DFT results

| Crystal | Symmetry | Method | Remark | Energy of formation [eV/atom] | observed |
|---|---|---|---|---|---|
| TiMoS4 | #8 | PET-MAD-S 1.6 (machine-learned potential) | doubtful: it includes the strain energy of another functional's geometry | -1.14 | - |
| VPdGe | #129 | LDA | doubtful: it includes the strain energy of another functional's geometry | -0.29 | - |
| BaLaAlO4 | #107 | SevenNet-0 (machine-learned potential) | - | -3.08 | - |
| GeZr2O6 | I4/mmm | PBE | - | -2.52 | - |
| Mo6SbS8 | #148 | PBEsol | - | -0.70 | - |
| Rb2VCS | #187 | RPBE | doubtful: it includes the strain energy of another functional's geometry | 0.22 | - |
| Ba2BiTaO6 | Amm2 | PBEsol | - | -2.53 | - |
| CuNiP | #189 | PBE | - | -0.10 | - |
| MgCd2SnO4 | #156 | r2SCAN | - | -1.44 | - |
| ZrHf3O8 | #21 | PBE | doubtful: it includes the strain energy of another functional's geometry | -3.45 | - |
| AgAs2 | #58 | PBEsol | doubtful: it includes the strain energy of another functional's geometry | 0.20 | - |
| SiGe2P4 | #11 | PBEsol | - | 0.19 | - |
| In2PCl | #187 | r2SCAN | doubtful: it includes the strain energy of another functional's geometry | -0.35 | - |
| LaLuO3 | #156 | r2SCAN | doubtful: it includes the strain energy of another functional's geometry | -3.74 | - |
| Ga4PAs3 | I-42m | PBE+D3(BJ) | - | -0.35 | - |
| Fe2Co3Ni3 | #115 | PBE | doubtful: it includes the strain energy of another functional's geometry | -0.04 | - |
| La2ZnTiO6 | #148 | LDA | - | -3.28 | - |
| PdCuSn8 | C222 | PBE | doubtful: it includes the strain energy of another functional's geometry | -0.10 | - |
| LiInI4 | #164 | LDA | - | -1.06 | - |
| cubic Laves phase HfNi2 | - | LDA | - | -0.55 | - |
| Cu3Au3Sn2 | #166 | PBEsol | - | 0.04 | - |
| HfTi3CN3 | Amm2 | rVV10 | doubtful: it includes the strain energy of another functional's geometry | -1.51 | - |
| Mg3Zn2O5 | #12 | MACE-MPA-0 (machine-learned potential) | - | -2.28 | - |
| GeSe | #186 | r2SCAN+rVV10 | doubtful: it includes the strain energy of another functional's geometry | 0.00 | GeSe (Pnma): formation enthalpy -50.3 kJ/mol (298.15 K) |
| PbC6 | #191 | LDA | doubtful: it includes the strain energy of another functional's geometry | 0.40 | - |
| LaYTi2O6 | #164 | MACE-MPA-0 (machine-learned potential) | - | -3.28 | - |
| Na2TaNbO6 | #146 | r2SCAN | doubtful: it includes the strain energy of another functional's geometry | -2.79 | - |
| Sr3AlNbO7 | I4mm | PBEsol | - | -3.00 | - |
| NiAg | #123 | PBE | - | 0.29 | - |
| Pt3PdGeSi3 | #6 | r2SCAN+rVV10 | doubtful: it includes the strain energy of another functional's geometry | -0.59 | - |
| Ge2AsF | #31 | LDA | - | -0.71 | - |
| Sc3V3N8 | P-6 | PBE | - | -1.03 | - |